hybrid DFT (HSE06) predicts that the Nb_Hf-F_O associate in baddeleyite-type hafnium oxide (charge 0, spin 1, on the O site with 3 Hf at a mean 2.08 Å, about C1 symmetry, nucleus: O with 3 Hf at 2.12 to 2.22 Å and 1 Nb at 2.17 Å, 2.17 Å from the atom with the most spin) has a ¹⁷O HFC principal value Aii (lowest in magnitude) of 0.15 MHz, a ¹⁷O HFC principal value Aii (second largest in magnitude) of 1.41 MHz, a ¹⁷O principal hyperfine coupling constant (largest in magnitude) of 5.35 MHz and a core correction A1c to the ¹⁷O Fermi-contact hyperfine coupling of 1.04 MHz.

TASK on r2SCAN geometries predicts that Nb-doped α-Ga2O3 (R-3c) with 6.25% of the Ga sites substituted (2.6×10²¹ cm⁻³) (periodically repeated neutral dopants, lattice constants fixed at the undoped r2SCAN values, no SOC) (remark: not checked against measurements; one dopant per cell can't show mixed charge states) has a host-band free-carrier density normalised to the dopant density of 0.00.

HSE06 on r2SCAN geometries gives a Ga atom (bonded to 4 O; 3.98 Å from the defect) at an O vacancy (charge +2; the missing O was bonded to 3 Ga; nearest metals Ga at 1.9 Å, Ga at 2.1 Å, Ga at 2.4 Å, Ga at 3.5 Å and Ga at 3.5 Å) in amorphous-phase Ga2O3 (remark: such values missed their lab check; a learned potential made the glass) a ⁷¹Ga NMR quadrupolar coupling parameter C_Q of 13.7 MHz.

ωB97M-V/SMD//B3LYP-D4 with no outer waters and a literature proton hydration energy predicts that H⁺ release from [Fe(C3H4N2)2(H2O)4]³⁺ to form [Fe(C3H4N2)2(OH)(H2O)3]²⁺ in aqueous solution (ligand, in any protonation state: imidazole) (remark: this method missed its lab check; the method's mean absolute error on like measurements is 4.1 log units) has a pK_a at 25 °C of -5.2 and a ΔrG° at 25 °C of -29.9 kJ/mol.

DFT (r2SCAN) gives an extra S atom in amorphous Ti42Si8N50 (in one cell, at the most stable site, with nearby atoms Ti 2.35, Ti 2.40, Ti 2.46, Ti 2.48, Si 2.61 Å away) (remark: a most stable site has a host atom moved to another place, and a lower one may have been missed; a learned potential made the glass) a Bader atomic charge q(S) of -1.16 e, an est. partial vol. of S of 4.7 Å^3, a Δμ_cell from adding S of -0.83 Bohr magnetons and a maximum atomic displacement in the host (occurring for N) of 3.14 angstrom.

optB86b-vdW on r2SCAN geometries gives Pd diffusion via vacancies in TaN (tantalum nitride) (No. 187) (substitutional on the N site, paired with V_N) (remark: not checked against measurements; activation energies built on it missed their lab check) a migration barrier within the (001) plane of 3.68 eV, an upper limit on the migration energy for diffusion in all three dimensions of 4.59 eV and an energy of the highest solute–vacancy exchange transition state above the lowest-energy solute–vacancy pair of 1.10 eV.

PBE0-D3(BJ)/SMD//B3LYP-D4 with no outer waters and a literature proton hydration energy gives the [TiCl5(H2O)]¹⁻/²⁻ couple in aqueous solution (remark: the same calculation in ωB97M-V/SMD missed its lab check; the method's mean absolute error on like measurements is 0.38 V) a standard redox potential (vs. SHE) of -0.04 V.

r2SCAN+rVV10 gives the band of the in-plane vibration of H bonded to three Mo (the 2nd highest in wavenumber of 3 such; 3 modes per cell) at the reacting site after the step SiH2* → SiH* + H* (earlier: SiH4 dissociates at its bond to H, then the fragment gives H to the face) on adsorbate-free Mo(110) (1.1 nm² supercell) (remark: such values missed their lab check in r2SCAN+rVV10; the product may have lower forms) a harmonic wavenumber of the lowest mode in the band of 838 cm^-1 and a ν̃_harm of the band's highest-wavenumber component of 859 cm^-1.

r2SCAN+rVV10 on rev-vdW-DF2 geometries predicts that an ordered monolayer of the phosphonic acid C12H24F3O3P (R-PO(OH)2 → RPO3H* + ½ H2, R = 12,12,12-trifluorododecyl) on bare Al(111) substrate (packing density 3.63 molecules/nm², 1 per supercell) (remark: not checked against measurements) has a work function of the surface without the monolayer of 4.17 eV.

hybrid DFT (HSE06) gives an N atom (bonded to 1 H at 1.00 Å and 3 Ga at 1.95 Å; bonded to the added H; 1.2 Å into the Al0.25Ga0.75N from the interface at the Ga face (0001) of GaN) at interstitial H (charge +1; 0.2 Å into the Al0.25Ga0.75N from the interface at the Ga face (0001) of GaN) in a stack of coherently strained Al0.25Ga0.75N on GaN(0001) (remark: one small model of the interface; the alloy is an ordered stand-in) a ground-state IAO charge of N of -0.79 e.

optB88-vdW//rev-vdW-DF2 gives the bond-breaking step CH3CH(CH3)OH* → CH3CH(CH2)OH* + hydrogen adatom on ruthenium (0001) with a preadsorbed CH2CHCHCH2 density of 2.0 nm⁻² (1.02 nm² surface supercell) (remark: the same calculation in rev-vdW-DF2 missed its lab check on clean surfaces' barriers; any barrier to entering the layer is left out) an energy of the activated complex relative to the reactant in the gas phase of 0.05 eV.

DFT (r2SCAN) predicts that an O atom (bonded to 1 In and 3 Zn at 1.95 to 2.13 Å) in amorphous In-Zn oxide (In:Zn = 1:3) (defect-free, quenched sample 6) (remark: such values missed their lab check; a learned potential made the glass) has a ¹⁷O quadrupole coupling C_Q (eQV_zz/h) of -1.82 MHz and an electric-field-gradient (EFG) asymmetry η of 0.28.

ωB97X-D3(BJ) predicts that the reactant complex of the gas-phase ligand exchange Ti(C2H5)F3 + Zn(C2H5)2 → Ti(C2H5)2F2 + Zn(C2H5)F (singlet) has a Zn–F distance (bond formed in the reaction) of 2.77 angstrom and a Zn–F Mayer BO (bond made in the reaction) of 0.04.

RPBE//rev-vdW-DF2 predicts that the reaction PF* → F* + P* on Pt(111) (remark: not checked against measurements) has a surface reaction energy ΔE, each adsorbate in its own cell of 1.18 eV.

hybrid DFT (HSE06) gives B on Zn's site in ZnTe (F-43m) (charge +1) an isotropic on-site force constant of B of 8.6 eV/Å².

LAK on r2SCAN geometries predicts that an O atom (bonded to 3 In and 1 Ga; 3.49 Å from the defect) at interstitial H (charge -1; as H on metal; nearest metals In at 1.8 Å, In at 1.8 Å, Ga at 3.0 Å, Ga at 3.1 Å and In at 3.3 Å) in a-In-Ga-O (cation ratio In:Ga = 2:1) (remark: such values missed their lab check; a learned potential made the glass; usually not the lowest form at this charge) has a ¹⁷O quadrupole coupling C_Q (eQV_zz/h) of 2.23 MHz.

HSE06 ΔSCF predicts that an O atom (bonded to 3 Zr at 2.11 to 2.23 Å; 4.4 Å from the defect's centre; 3.6 Å into the amorphous ZrO2 from the other interface) at an O vacancy (charge 0; 4.1 Å into the amorphous ZrO2 from the interface) in a stack of bilayer of a-ZrO2 on top of a-Al2O3 (remark: atoms' shifts narrowly missed their lab check; one small model of the interface; includes a wider rearrangement of the stack) has an O 1s XPS peak shift toward higher binding energy from the average position inside the amorphous ZrO2 before the defect is introduced of -0.19 eV.

DFT (r2SCAN) predicts that the V_Ti–N complex in TiC (titanium carbide) (No. 225) (N coordination: 5 Ti, host C off-site) (remark: rough, from a coarse k-mesh) has a defect relaxation volume of -2.3 Å^3.

harmonic transition-state theory on RPBE//rev-vdW-DF2 gives Ir(acac)3* → Ir(acac)2* + acac* on C2H5-modified Ir(111) (C2H5 coverage 3.1 nm⁻²) (1.61 nm² cell, acac: acetylacetonate) (remark: DFT didn't follow the whole path; may be too fast, as any rise to the separated fragments isn't counted; the reactant is unbound in this method, so this means little) a log10 k_fwd (s⁻¹) at 200 °C of -9.7, a log10 k_fwd (s⁻¹) at 300 °C of -5.9 and a log10 k_fwd (s⁻¹) at 400 °C of -3.1.

HSE06 on r2SCAN geometries predicts that an O atom (bonded to 1 In, 1 Ga and 1 Zn; to 2 In and 1 Ga without the defect; 2.75 Å from the defect) at an O vacancy with two H 2.2 and 4.7 Å away (charge +2; as one H on metal and a hydroxyl; the missing O was bonded to 2 In, 1 Ga and 1 Zn; the metals nearest to the vacant site are Zn at 2.0 Å, Ga at 2.1 Å, In at 2.5 Å, In at 2.9 Å and Ga at 3.2 Å) in amorphous In-Ga-Zn oxide (In:Ga:Zn = 1:2:1) (remark: such values missed their lab check; a learned potential made the glass) has a ¹⁷O quadrupole coupling C_Q (eQV_zz/h) of 3.69 MHz.

optB88-vdW//rev-vdW-DF2 predicts that MoI4 adsorbed on the Cl-precovered (8.1 nm⁻²), Si-terminated (112) surface of tetragonal MoSi2 (1.24 nm² surface supercell) (remark: the same calculation in rev-vdW-DF2 missed its lab check on clean surfaces; the surface itself rearranges; it may split as it lands; an adsorbed state may be short-lived; the layer has a lower arrangement that the search missed; may include a further rebuilding of the surface; it binds differently on the clean surface) has an E_ads − E_ads(clean surface), positive if weaker of 2.61 eV.

r2SCAN+rVV10 predicts that the reaction AlCl2* → AlCl* + Cl* (decomposition of an adsorbed fragment; the group's Cl moves to a surface Si atom that is three or more bonds from its site) at neighbouring atoms of two dimers in one row (Si-AlCl2 and Si-Cl) on otherwise clean Si(001)-2×1 (2.36 nm² cell) (remark: the surface rearranged as it relaxed) has a product bond length r(Cl–Si) for the newly formed bond of 2.08 angstrom.

DFT (r2SCAN) predicts that the V_C-Ga_Si associate in 4H-silicon carbide (ground-state structure at each charge state q) (remark: not checked against measurements) has a trap level Et − Ev (0/-) of 2.16 eV, a pressure derivative of the (0/-1) level position above the valence-band maximum of -3 meV/GPa and a pressure coefficient of the depth of the (0/-1) charge transition level below the conduction band edge of 5 meV/GPa.

B3LYP-D4/C-PCM predicts that the combined attack of HF and H3O⁺ on a SiF3-N(CH3)2 cluster representing SiCN with Si–N bond rupture in aqueous medium (3 additional explicit water molecules, 1 M preassociated etchant, associative pathway) (remark: this method missed its lab check; ωB97M-V's Si-N barriers are far below those from measured etch rates) has a ΔG(lower → upper point) at T = 25 °C using the barrier-determining pair from ωB97M-V of 75.8 kJ/mol.

HSE06 on r2SCAN geometries predicts that an O atom (bonded to 1 Ga and 3 Zn; 2.80 Å from the defect) at an O vacancy holding one H (charge +1; as H on metal; the missing O was bonded to 1 Ga and 3 Zn; nearest metals Ga at 1.7 Å, Zn at 2.0 Å, Zn at 2.3 Å, Zn at 2.4 Å and Zn at 3.4 Å) in a-Ga-Zn-O (cation ratio Ga:Zn = 1:5) (remark: such values missed their lab check; a learned potential made the glass) has a ¹⁷O quadrupole coupling C_Q (eQV_zz/h) of 2.01 MHz.

DD-RSH-CAM gives an Y_Cd center in CdMg3Te4 (No. 215) (atomically ordered alloy) (remark: a lower state may be missing; a charge may not be stable; this method missed its lab check on levels) a PL FWHM (300 K, hole capture, initial charge 0) of 0.46 eV.

PBE0-D3(BJ) on r2SCAN+rVV10 geometries predicts that the reaction Si-O + H2 → Si-H + H-O of one molecule with one Si-O bond in vitreous Zn2SiO4 (lowest among the bonds of this kind examined) (remark: barely checked against measurements; a learned potential made the glass; probably about 0.2 eV too low, to judge by coupled cluster on molecules; the search is unsure in glasses with a metal; reducing the cations instead may be far more favourable; a higher saddle may lie on the way) has a saddle-point energy (isolated molecule + pristine glass taken as zero) of 1.14 eV.

hybrid DFT (HSE06) gives Ga on Hf's site next to W on Hf's site in HfZrO4 (Pc) (an ordered alloy, in its lowest form at each charge) (remark: not checked against measurements) a relaxation volume in charge state +1 with the Fermi level at the valence band maximum of -5.5 Å^3, a defect relaxation volume in charge state +1 at EF = E_CBM of -3.7 Å^3, a dE_f/dε_∥ ((001) biaxial strain, tension positive, charge state +1, EF = E_VBM) of 62 meV/% and a ∂E_form/∂ε for [100] uniaxial loading with free lateral relaxation, tensile strain positive, charge +1, Fermi energy at the VBM of -48 meV/%.

BEEF-vdW on rev-vdW-DF2 geometries predicts that an ordered monolayer of the alcohol C10H5F17O (R-OH → RO* + H*, R = 1H,1H,2H,2H-perfluorodecyl, H* on a surface anion) on bare tetragonal SrTiO3(001), SrO-ended (packing density 1.65 molecules/nm², 1 per supercell) (remark: not checked against measurements) has a grafting energy per molecule from the vapour onto the ungrafted surface (favourable when negative) of -2.24 eV.

RPBE//rev-vdW-DF2 gives atomic I adsorbed on Ni/Si-terminated NiSi(111) precovered with 1.3 iPr-amd per nm² (1.54 nm² cell, iPr-amd: N,N'-diisopropylacetamidinate) (remark: the same calculation in rev-vdW-DF2 missed its lab check on clean surfaces; the layer rearranges into a higher form than its reference, and a lower one may exist) a binding energy to the surface (negative if bound) of -1.71 eV.

hybrid DFT (HSE06) predicts that the H_i-N_O associate in theta-alumina (S = 1/2 center of charge -1 and roughly Cs symmetry, on the O site coordinated by 3 Al at 1.83 Å on average) (remark: this charge is never the stable one) has a total net spin on aluminum atoms of 0.34 electrons, a total net spin on hydrogen atoms of 0.27 electrons, a total net spin on nitrogen atoms of 0.12 electrons and a total net spin on oxygen atoms of 0.26 electrons.

HISS gives N_O with added H near the a-Al2O3/a-In3GaZn2O8 interface (z = 0.1 Å into amorphous In3GaZn2O8, with z = 0 at interface 1) (remark: one site in one model; the glass itself may hold the carrier; the passivant doesn't stay bonded at the defect; includes a wider rearrangement of the stack; its depth differs with its charge; the same calculation in HSE06 missed its lab check) a Fermi level above the amorphous In3GaZn2O8 VBM at which charge states +5 and 0 have equal formation energy of 2.28 eV.